Calculated properties

Q: What does rev-vdW-DF2 give for F adsorbed on Si-terminated CoSi$_{2}$(111) (least strongly bound atom of the F adlayer (4.0 nm⁻², 2 per cell), lowest-energy site, other adatoms remaining on the surface)?
A: The wavenumber ν̃ of the lowest of three localised fluorine vibrations in a static lattice is 67 cm-1, the middle of three vibrational eigenfrequencies with only the F atom free to move is 91 cm-1 and the largest of the three fluorine vibration frequencies in the rigid-lattice approximation is 618 cm-1.

Task: estimate the rev-vdW-DF2 result for the F adatom on Ir(111) (least strongly bound atom of the F adlayer (10.3 nm⁻², 6 per cell), lowest-energy site, other adatoms remaining on the surface).
Answer: wavenumber ν̃ of the lowest of three localised fluorine vibrations in a static lattice 129 cm-1, middle of three vibrational eigenfrequencies with only the F atom free to move 171 cm-1 and largest of the three fluorine vibration frequencies in the rigid-lattice approximation 560 cm-1

Task: estimate the r²SCAN result for an extra F atom in amorphous Ru50Ta50 (in one cell, at the most stable site, with nearby atoms Ta 2.12, Ta 2.17, Ta 2.21, Ta 2.23 Å away) (remark: a learned potential made the glass).
Answer: wavenumber of the lowest of three localised fluorine modes in a rigid host 294 cm-1, rigid-host ν$_{vib}$(F) for the middle of the three modes 377 cm-1 and highest of the three local vibrational mode (LVM) frequencies of F in the frozen host 398 cm-1

Q: What does r²SCAN give for an additional F atom in a-TaN (in one cell, at the highest saddle of the easiest endless path, with nearby atoms Ta 2.10, Ta 2.10, Ta 2.20, Ta 2.32 Å away) (remark: a learned potential made the glass; no mode is imaginary here, as the unstable one also moves the host)?
A: The wavenumber of the lowest of three localised fluorine modes in a rigid host is 241 cm-1, the rigid-host ν$_{vib}$(F) for the middle of the three modes is 361 cm-1 and the highest of the three local vibrational mode (LVM) frequencies of F in the frozen host is 540 cm-1.

Task: estimate the rev-vdW-DF2 result for the transition state for diffusion of F into the Mo(110) surface (the most weakly bound atom of an adsorbed layer of 5.3 F atoms/nm² (3 per cell), with the others left on the surface, between its most stable site on the surface and that 2.15 to 4.3 Å deep) (remark: the saddle leads to a state with another adatom moved).
Answer: ν$_{⊥}$(F) (lower of two modes perpendicular to the path, fixed host) 506 cm-1 and upper transverse-mode frequency of fluorine in the rigid-lattice approximation 625 cm-1

Task: estimate the rev-vdW-DF2 result for subsurface interstitial F under the Al/Sc-terminated Al3Sc(111) surface (the most weakly bound atom of an adsorbed layer of 10.3 F atoms/nm² (9 per cell), with the others left on the surface, most stable site up to 2.15 Å deep).
Answer: wavenumber ν̃ of the lowest of three localised fluorine vibrations in a static lattice 234 cm-1, middle of three vibrational eigenfrequencies with only the F atom free to move 307 cm-1 and largest of the three fluorine vibration frequencies in the rigid-lattice approximation 348 cm-1

Q: What does r²SCAN give for an extra F atom in amorphous Mo2C (in one cell, at the most stable site, with nearby atoms Mo 2.15, Mo 2.16, Mo 2.37 Å away) (remark: a most stable site has a host atom moved to another place, and a lower one may have been missed; a learned potential made the glass)?
A: The wavenumber of the lowest of three localised fluorine modes in a rigid host is 204 cm-1, the rigid-host ν$_{vib}$(F) for the middle of the three modes is 279 cm-1 and the highest of the three local vibrational mode (LVM) frequencies of F in the frozen host is 427 cm-1.